GaP (110)/InGaN₂ (100) [wurtzite (11-20)] interface by r2SCAN+rVV10 => work of separation per unit area 1.30 J m-2, minimum distance across the interface d_min 1.73 angstrom, interface dipole potential step ΔV 0.52 eV
YFeO₃ (110)/Si₂N₂O (110) interface by r2SCAN+rVV10 => work of separation per unit area 2.49 J m-2, minimum distance across the interface d_min 1.65 angstrom, interface dipole potential step ΔV -2.64 eV
AlTi₄N₃ (0001)/triclinic HfZrO₄ (001) [baddeleyite (001)] interface by r2SCAN+rVV10 (remark: this method failed a lab check: work of separation) => work of separation per unit area 2.90 J m-2
Pm-3m RbCaF3(110) on F-43m BeTe(110) by r2SCAN+rVV10 => work of separation per unit area 1.09 J m-2, minimum distance across the interface d_min 1.51 angstrom, interface dipole potential step ΔV -1.95 eV
CuPd (110)/Ti-ended Ti₂AlC (0001) (211 MAX structure) stack by r2SCAN+rVV10 (remark: this method failed its lab check) => interface separation energy 4.77 J m-2, work of adhesion (capped at twice the metal surface energy) 3.90 J m-2, equilibrium contact angle 0 °
Pnma Ni2Si(100) on I-42d CuInS2(101) by r2SCAN+rVV10 (remark: this method failed a lab check: work of separation) => work of separation per unit area 1.77 J m-2
Ti₂AlN (101̄0)/GaO₂H (100) interface by r2SCAN+rVV10 (remark: this method failed a lab check: work of separation) => work of separation per unit area 1.01 J m-2
P4132 Nb3Al2C(100) on C2/c Nb2O5(111) by r2SCAN+rVV10 (remark: this method failed a lab check: work of separation) => work of separation per unit area 2.08 J m-2
MgMoN₂ (0001)/hexagonal BN (0001) interface by r2SCAN+rVV10 => work of separation per unit area 0.18 J m-2, minimum distance across the interface d_min 2.66 angstrom, interface dipole potential step ΔV 1.50 eV
Pm-3n Mo3Si(100) on Pnma GeS(001) by r2SCAN+rVV10 (remark: this method failed a lab check: work of separation) => work of separation per unit area 2.41 J m-2
Cu₃Sn (001)/tetragonal GeO₂ (101) interface by r2SCAN+rVV10 (remark: this method failed a lab check: work of separation) => work of separation per unit area 0.94 J m-2
Au (111)/O-ended PdCoO₂ (0001) (delafossite structure) stack by r2SCAN+rVV10 => interface separation energy 1.74 J m-2, work of adhesion (capped at twice the metal surface energy) 1.74 J m-2, interface distance d_int 2.28 angstrom
AuSn₄ (010)/Mg₃NF₃ (100) interface by r2SCAN+rVV10 (remark: this method failed a lab check: work of separation) => work of separation per unit area 0.60 J m-2
CdZnTe₂ (100) [zincblende (110)]/AlNbO₄ (001) interface by r2SCAN+rVV10 => work of separation per unit area 0.23 J m-2, minimum distance across the interface d_min 2.37 angstrom, interface dipole potential step ΔV 0.46 eV
Sb (0001)/Ta₂O₅ (100) (B-type pentoxide structure) stack by r2SCAN+rVV10 (remark: this method failed a lab check: a work of adhesion's change between two substrates) => interface separation energy 0.31 J m-2, work of adhesion (capped at twice the metal surface energy) 0.31 J m-2
hexagonal BN (0001)/Na₃P (0001) interface by r2SCAN+rVV10 => work of separation per unit area 0.25 J m-2, minimum distance across the interface d_min 2.76 angstrom, interface dipole potential step ΔV -0.26 eV